Calculated properties

## AgMgInSe3 (silver magnesium indium selenide) (space group C222_1, No. 20)
r²SCAN results
bulk modulus B: 50 GPa

## La2MoN3 (space group Immm)
r²SCAN results
bulk modulus B: 154 GPa

## YZnAsO (space group P4/nmm, No. 129)
r²SCAN+rVV10 results
bulk modulus B: 86 GPa

## Y5Te7 (yttrium telluride) (space group C2/m, No. 12)
r²SCAN+rVV10 results
bulk modulus B: 55 GPa

## ScIn(BO3)2 (space group R-3)
r²SCAN results
bulk modulus B: 175 GPa

## stannite CuZn2GaS4
r²SCAN results
bulk modulus B: 82 GPa

## CaFeTeO6 (space group C2, No. 5)
r²SCAN results
bulk modulus B: 108 GPa

## Pd3Ag5 (space group Cmmm)
r²SCAN+rVV10 results
bulk modulus B: 140 GPa

## intermetallic Sc5Ag3 (space group P4/mmm, No. 123)
r²SCAN results
bulk modulus B: 76 GPa

## Bi2SbSe4 (space group C2/m, No. 12)
r²SCAN+rVV10 results
bulk modulus B: 41 GPa

## SrLaZnRuO6 (space group P2_1, No. 4)
r²SCAN results
bulk modulus B: 156 GPa

## barium zincate (space group P3_121, No. 152)
r²SCAN results
bulk modulus B: 93 GPa